DFT results

1. LaAuZnBi2 in P3m1: PET-OMat-S (machine-learned potential) lowest Γ-point phonon frequency excluding acoustic modes (imaginary reported as negative) 43.88 1/cm
2. SrEu3Mg4 in P4/mmm, No. 123: PBEsol lowest Γ-point phonon frequency excluding acoustic modes (imaginary reported as negative) 35.60 1/cm
3. Fe5GaGe2 in I4/mmm, No. 139: PBEsol lowest Γ-point phonon frequency excluding acoustic modes (imaginary reported as negative) 133.8 1/cm
4. Fe3Ru2Pt4Ni3 in P2/m, No. 10: PET-OMat-S (machine-learned potential) (remark: not the ground state) lowest Γ-point phonon frequency excluding acoustic modes (imaginary reported as negative) 79.41 1/cm
5. ZrC12 in Fm-3m, on the lattice of ZrB12: SevenNet-0 (machine-learned potential) lowest Γ-point phonon frequency excluding acoustic modes (imaginary reported as negative) -620.7 1/cm
6. AuIn2AsS2 in I-4m2, No. 119: PBEsol lowest Γ-point phonon frequency excluding acoustic modes (imaginary reported as negative) -30.04 1/cm
7. FeIr4Zn2Sn in P4/mmm, No. 123: MACE-MPA-0 (machine-learned potential) (remark: doubtful: it relaxed to a cell whose proportions differ from the given one's by over 8%) lowest Γ-point phonon frequency excluding acoustic modes (imaginary reported as negative) 80.39 1/cm
8. rorisite (CaFCl) in P4/nmm, No. 129, +1.2% equibiaxial strain in (001): HSE06 lowest Γ-point phonon frequency excluding acoustic modes (imaginary reported as negative) 123.5 1/cm
9. Mn8Sn in I4/mmm, No. 139: PBEsol lowest Γ-point phonon frequency excluding acoustic modes (imaginary reported as negative) 102.2 1/cm
10. TiNi2Si6 in P-3m1: MACE-MPA-0 (machine-learned potential) lowest Γ-point phonon frequency excluding acoustic modes (imaginary reported as negative) 92.82 1/cm
11. MoCo5 in Cmmm, No. 65: SevenNet-l3i5 (machine-learned potential) lowest Γ-point phonon frequency excluding acoustic modes (imaginary reported as negative) 110.8 1/cm
12. TaTi3C2Si2 in Pmm2, No. 25: MACE-MPA-0 (machine-learned potential) lowest Γ-point phonon frequency excluding acoustic modes (imaginary reported as negative) 81.25 1/cm
13. CuMn2NbO6 in R3: HSE12 lowest Γ-point phonon frequency excluding acoustic modes (imaginary reported as negative) 82.13 1/cm
14. ZnWN2 in P63/mmc, No. 194: HSE06 lowest Γ-point phonon frequency excluding acoustic modes (imaginary reported as negative) 56.41 1/cm
15. SiCoGe in Pnma, No. 62: MACE-MPA-0 (machine-learned potential) lowest Γ-point phonon frequency excluding acoustic modes (imaginary reported as negative) 61.90 1/cm
16. Ca4ZnTe4S in Immm, No. 71: PET-MAD-S 1.6 (machine-learned potential) lowest Γ-point phonon frequency excluding acoustic modes (imaginary reported as negative) -132.2 1/cm